Simulation summary

DFT (PBEsol) gives cubic Li$_{4}$MgZn$_{3}$As$_{4}$ (space group P-43m) a longitudinal sound velocity v$_{l}$ (polycrystalline) of 5.108 km/s, a v$_{t}$ (polycrystal) of 3.105 km/s and a Θ$_{D}$ (elastic) of 392.8 K.

PET-OMat-S (machine-learned potential) gives orthorhombic Mg$_{4}$ZnS$_{2}$Se$_{3}$ (space group Imm2) a min. optical phonon freq. at Γ (imag. as negative) of 50.37 1/cm.

optB88-vdW predicts that tetragonal MgLaAl$_{2}$ (space group P4/mmm) (remark: without LO-TO splitting) has a highest Γ-point phonon frequency of 225 1/cm.

DFT-LDA gives Cu2SiS2Te (space group Imm2) (at 4 GPa) a V/N of 18.3 Å3/atom.

DFT (PBEsol) predicts that φ-AgIn$_{2}$ (-3% biaxial strain in (001), no Poisson relaxation) has a computed energy gap of 0.00 eV. Experimentally, unstrained AgIn2 (C16, I4/mcm) has a band gap of 0 eV (a metal, no gap).

r2SCAN meta-GGA predicts that BaMgPH (space group P63mc) (-3% biaxial strain in the (0001) plane) has a cell length a of 4.276 Å, a unit-cell parameter c of 11.23 Å, a calculated density of 3.614 g/cm3, a nearest-neighbor distance averaged over all atoms of 2.246 Å, a smallest first-neighbour distance of hydrogen of 1.894 Å and a distance from hydrogen to the furthest atom in its first coordination sphere of 1.894 Å.

r2SCAN meta-GGA predicts that ScCo2BSi (space group I4mm) has a phonon resistivity ρ$_{ph}$ perpendicular to c at T = 300 K of 13.77 micro-ohm cm, a phonon-limited electrical resistivity ρ$_{c}$ at 300 K of 6.758 micro-ohm cm, an EPC constant λ of 0.227 and a mean free path of electrons at 300 K of 11.35 nm.

DFT (PBEsol) predicts that tetragonal Mg$_{2}$AuRh (space group P4/mmm) has a room-temperature resistivity of 6.7 micro-ohm cm.

r2SCAN meta-GGA predicts that monoclinic TaW$_{2}$Mo (space group Pm) has a density of states within about 0.2 eV of the Fermi energy of 0.354 states/eV per atom, an average Fermi velocity of 7.748 10⁵ m/s, an isotropically averaged Drude plasma energy of 6.541 eV and a (ρλ)_avg over directions of 10.60 10⁻¹⁶ Ω m².

PET-MAD-S 1.6+D3(BJ) (machine-learned potential) gives tetragonal LiCu$_{2}$PSe$_{4}$ (space group I-42m) a G$_{Hill}$ of 21.76 GPa, a Hill Young's modulus E$_{H}$ of 57.71 GPa, an elastic stiffness constant C$_{11}$ of 75.45 GPa, an elastic stiffness constant C$_{12}$ of 43.73 GPa, an elastic stiffness constant C$_{13}$ of 47.76 GPa and an elastic stiffness constant C$_{33}$ of 68.97 GPa.

DFT (PBEsol) predicts that rhombohedral Mg$_{2}$CdZn$_{2}$O$_{5}$ (space group R3m) (remark: doubtful) has a direction-averaged optical dielectric constant of 4.548, a lattice thermal conductivity at 300 K, averaged over x, y and z of 15.94 W/mK, a lattice thermal conductivity perpendicular to the c axis at 300 K of 21.17 W/mK, a c-axis phonon thermal conductivity κ$_{ph}$ at T = 300 K of 5.474 W/mK, a lattice thermal conductivity (κ$_{xx}$ + κ$_{yy}$ + κ$_{zz}$)/3 at 300 K with one isotope per element of 16.86 W/mK and a mean long-wavelength refractive index of 2.133.

r2SCAN meta-GGA gives trigonal BaZnOSe (space group P3m1) a calculated density of 5.386 g/cm3, a nearest-neighbor distance averaged over all atoms of 2.216 Å, a cell length a of 4.148 Å, a unit-cell parameter c of 6.159 Å and an average nearest-neighbor distance at the 3-coordinate Se site of 2.550 Å.

rVV10 gives rhombohedral SnGeSb$_{2}$Te$_{5}$ (space group R3m) a min. optical phonon freq. at Γ (imag. as negative) of 23.27 1/cm.

HSE06 hybrid DFT gives orthorhombic LiHSe (lithium hydrogen selenide) (space group Ama2) a formation enthalpy of -0.73 eV/atom.

r2SCAN+D3(BJ) gives trigonal Hf$_{2}$SnSSe$_{5}$ (space group P3m1) (remark: without LO-TO splitting) a highest Γ-point phonon frequency of 301 1/cm.

HSE06+D3(BJ) gives Pt3SSe2Te3 (space group P3m1) a V/N of 20.6 Å3/atom.